Calculated properties

| Compound | Symmetry | Case | Method | Remark | Result |
|---|---|---|---|---|---|
| InAs | F-43m | under a constant hydrostatic pressure of 4 GPa, in tension along [111], other stresses relaxed, stress and strain counted from the hydrostatic state | r2SCAN | - | enthalpy change ΔH at a tensile strain of 25% 408.4 meV atom⁻¹ |
| NbN | Fm-3m | under a constant hydrostatic pressure of 4 GPa, in tension along [100], other stresses relaxed, stress and strain counted from the hydrostatic state | r2SCAN | in r2SCAN the structure is unstable, or nearly so, even before it's strained | enthalpy change ΔH at a tensile strain of 15% 241.0 meV atom⁻¹; enthalpy change ΔH at a tensile strain of 17.5% 291.6 meV atom⁻¹ |